First-principles data

crystal; space group; system; method; remark; result
BaMo6Te8; No. 148; neutral Mo_Te center (3-fold site), 30-site supercell, all Δμ = 0 relative to the elemental phases; PBEsol; -; energy of formation 3.89 eV
Ta2MoGa; No. 123; (110)-oriented surface, 7.0-Å-thick slab; r2SCAN; -; D(E) averaged from about 0.2 eV below to about 0.2 eV above EF 0.675 states/eV per atom
SrCa2Zn2Si2; No. 166; (11-20)-oriented surface, 4.2-Å-thick slab; HSE06; doubtful: it includes the strain energy of another functional's geometry; γ_surf 0.85 J m-2
Ba3SrPBr5; No. 44; -; MACE-MPA-0+D3(BJ) (machine-learned potential); doubtful: the cell and its end members may not have kept one structure; mixing energy relative to Sr4PBr5 and Ba4PBr5 in the C2/m structure -13.33 meV/atom
PbFCl-type BaFI; -; (100)-oriented surface, 13.8-Å-thick slab; PET-OMAD-S (machine-learned potential); -; γ_surf 0.32 J m-2
Mn3Sn2S2; No. 166; neutral V_Sn center (6-fold site), cell size N_atoms = 28; LDA; -; "total magnetization of the cell 24 Bohr magnetons; maximum local spin moment 2.297 Bohr magnetons"
Sc4RhPt2Pd; R-3m; Al substituting for Pt, 1 in 8; r2SCAN; -; "a 4.629 Å; cell length c 22.70 Å; avg. dopant–NN distance (8 neighbors) 2.890 Å; atomic volume change ΔΩ/Ω0 0.699 %"
Hg5S3Se2; No. 5; (100)-oriented surface, 4.7-Å-thick slab; r2SCAN; -; conduction band minimum below the vacuum level 3.60 eV
hexagonal ZIS; No. 164; Hg_In center (6-fold site), 1 out of 12; rVV10; doubtful: the moment doesn't fit the electron count, so bands are partly filled on this k-mesh; calculated energy gap between occupied and unoccupied states 0.000 eV
tetragonal InTe; I4/mcm; Ca substituting for In (10-fold site), 1 in 16; r2SCAN; -; "a 8.461 Å; cell length c 7.286 Å; atomic volume change ΔΩ/Ω0 -2.226 %"
Ga4Al2In2TeSe3S4; Cm; -; PET-OMat-S+D3(BJ) (machine-learned potential); -; mean atomic volume 24.7 A^3/atom
Hf2PdH2; No. 139; (101)-oriented surface, 9.2-Å-thick slab; r2SCAN+SOC; -; work function Φ 3.66 eV
WCrO4; No. 65; Bi_W center, 1 out of 4; r2SCAN; not the ground state; "D(E) averaged from about 0.4 eV below to about 0.4 eV above EF 0.076 states/eV per atom; near-EF spin polarization 84.51 %; total magnetization of the cell 13 Bohr magnetons; maximum local spin moment 2.540 Bohr magnetons"
Sr2CaO3; No. 164; -; SevenNet-l3i5+D3(BJ) (machine-learned potential); -; "shear modulus (VRH average) 59.92 GPa; Young's modulus (Voigt–Reuss–Hill average) 147.4 GPa; C11 165.6 GPa; C12 51.12 GPa; C13 54.77 GPa; C33 166.2 GPa"
PtNb2Te6; No. 12; Zr_Nb center, 1 out of 10; r2SCAN+rVV10; -; "a 13.75 Å; b-axis length 3.591 Å; cell length c 11.31 Å; avg. dopant–NN distance (7 neighbors) 2.920 Å; atomic volume change ΔΩ/Ω0 0.860 %"
BaPd2SnSb; No. 129; neutral V_Sb center, cell size N_atoms = 30; PBEsol; -; D(E) averaged from about 0.4 eV below to about 0.4 eV above EF 0.481 states/eV per atom